Simulation summary

VPbCsBr₆ (C2)
functional: r2SCAN with spin–orbit coupling
orbital moments (spins along [1 0 0.03], V): -0.036 μB
orbital moments (spins along b, V): -0.037 μB

Al₄Rh₅Cr (P4/mmm)
functional: r2SCAN with spin–orbit coupling
orbital moments (spins along c, Cr): 0.001 μB
orbital moments (spins along a, Cr): 0.014 μB

CoNiPd6 (P4/mmm)
functional: r2SCAN with spin–orbit coupling
orbital moments (spins along c, Co): 0.090 μB

RuVP₂ (Pmc2₁)
functional: r2SCAN with spin–orbit coupling
orbital moments (spins along a, Ru): 0.006 μB
orbital moments (spins along c, V): 0.003 μB
orbital moments (spins along c, Ru): 0.011 μB

Pd₂NiV (I4/mmm)
functional: r2SCAN with spin–orbit coupling
orbital moments (spins along [110], V): 0.009 μB

Ba2NiRhSi2 (P-4m2)
functional: r2SCAN with spin–orbit coupling
orbital moments (spins along c, Ni): 0.014 μB

FeTa₃Zr₂ (R3̄m)
functional: r2SCAN with spin–orbit coupling
orbital moments (spins along c, Zr): -0.022 μB
orbital moments (spins along c, Fe): 0.027 μB
orbital moments (spins along a, Zr): -0.017 μB

Co₄Fe (I4/mmm)
functional: r2SCAN with spin–orbit coupling
orbital moments (spins along c, Fe): 0.050 μB
orbital moments (spins along a, Fe): 0.051 μB

Ti2FeNi9 (P4/mmm)
functional: r2SCAN with spin–orbit coupling
orbital moments (spins along c, Fe): 0.052 μB
orbital moments (spins along a, Fe): 0.050 μB

Ti4MnGa3 (Pmm2)
functional: r2SCAN with spin–orbit coupling
orbital moments (spins along a, Mn): 0.005 μB
orbital moments (spins along b, Mn): 0.006 μB

SnIn₄MnS₈ (R3m)
functional: r2SCAN with spin–orbit coupling
orbital moments (spins along c, Mn): 0.005 μB
orbital moments (spins along c, Sn): -0.004 μB
orbital moments (spins along a, Mn): 0.005 μB

PdNi₃Fe (P1̄)
functional: r2SCAN with spin–orbit coupling
orbital moments (spins along [1 −0.78 −0.78], Fe): 0.057 μB
orbital moments (spins along [1 0.40 0.07], Fe): 0.054 μB

Mn₃MoN (Pm3̄m)
functional: r2SCAN with spin–orbit coupling
orbital moments (spins along c, Mo): 0.005 μB
orbital moments (spins along c, Mn): 0.011 μB
orbital moments (spins along a, Mn): 0.011 μB

Pt₃Pd₂Ni₃ (Pmmm)
functional: r2SCAN with spin–orbit coupling
orbital moments (spins along c, Pd): 0.015 μB
orbital moments (spins along b, Pd): 0.002 μB

Al₂Pd₉Fe (P4/mmm)
functional: r2SCAN with spin–orbit coupling
orbital moments (spins along c, Fe): 0.057 μB
orbital moments (spins along a, Fe): 0.057 μB

NiRh2 (Immm)
functional: r2SCAN with spin–orbit coupling
orbital moments (spins along c, Rh): 0.015 μB
orbital moments (spins along b, Rh): 0.026 μB

Zn₄Ni₁₅Sc (P4/mmm)
functional: r2SCAN with spin–orbit coupling
orbital moments (spins along c, Sc): -0.002 μB
orbital moments (spins along a, Sc): -0.002 μB

Ti5Pd6Sn (Immm)
functional: r2SCAN with spin–orbit coupling
orbital moments (spins along b, Sn): -0.001 μB
orbital moments (spins along c, Sn): -0.002 μB

Co₄LaCa (R3m)
functional: r2SCAN with spin–orbit coupling
orbital moments (spins along c, La): -0.013 μB
orbital moments (spins along a, La): -0.019 μB

AgCo₂Y₅ (I4/mcm)
functional: r2SCAN with spin–orbit coupling
orbital moments (spins along c, Ag): -0.007 μB
orbital moments (spins along a, Ag): -0.006 μB

CrCuCaS₃ (P2₁/m)
functional: r2SCAN with spin–orbit coupling
orbital moments (spins along [1 0 0.69], Cr): -0.018 μB

Ni₂FeScC (P4/mmm)
functional: r2SCAN with spin–orbit coupling
orbital moments (spins along c, Sc): -0.003 μB
orbital moments (spins along a, Sc): -0.001 μB
orbital moments (spins along a, Fe): 0.019 μB

Pt₃Rh (Pmmm)
functional: r2SCAN with spin–orbit coupling
orbital moments (spins along a, Rh): 0.018 μB
orbital moments (spins along b, Rh): 0.065 μB

CuPtNi₂ (I4̄m2)
functional: r2SCAN with spin–orbit coupling
orbital moments (spins along c, Pt): 0.086 μB
orbital moments (spins along c, Cu): -0.001 μB
orbital moments (spins along [110], Pt): 0.103 μB
orbital moments (spins along [110], Cu): -0.005 μB

CoRhZnSn (F-43m)
functional: r2SCAN with spin–orbit coupling
orbital moments (spins along c, Rh): 0.000 μB
orbital moments (spins along a, Rh): 0.005 μB

PtRh₈Cr₂ (C2/m)
functional: r2SCAN with spin–orbit coupling
orbital moments (spins along [0.83 0 1], Cr): 0.012 μB
orbital moments (spins along b, Cr): 0.017 μB

Co₉Ti₂Sc (R3̄m)
functional: r2SCAN with spin–orbit coupling
orbital moments (spins along [0.13 0.07 1], Sc): -0.032 μB
orbital moments (spins along [0.13 0.07 1], Ti): -0.032 μB
orbital moments (spins along b, Sc): -0.020 μB
orbital moments (spins along b, Ti): -0.036 μB

CoFeZr₂ (P4/mmm)
functional: r2SCAN with spin–orbit coupling
orbital moments (spins along c, Zr): -0.016 μB
orbital moments (spins along c, Fe): 0.029 μB
orbital moments (spins along a, Zr): -0.017 μB
orbital moments (spins along a, Fe): 0.033 μB

Fe₂Cu₂Sr₃O₅Se₂ (I4/mmm)
functional: r2SCAN with spin–orbit coupling
orbital moments (spins along c, Fe): 0.018 μB
orbital moments (spins along [110], Fe): 0.018 μB

CrGe (P2₁3)
functional: r2SCAN with spin–orbit coupling
orbital moments (spins along c, Cr): -0.011 μB
orbital moments (spins along b, Cr): -0.011 μB

MnCo3Ga4 (P4/mmm)
functional: r2SCAN with spin–orbit coupling
orbital moments (spins along c, Mn): 0.023 μB
orbital moments (spins along a, Mn): 0.011 μB

Pt₆TaTi (P4/mmm)
functional: r2SCAN with spin–orbit coupling
orbital moments (spins along [110], Ti): 0.026 μB
orbital moments (spins along [110], Ta): -0.042 μB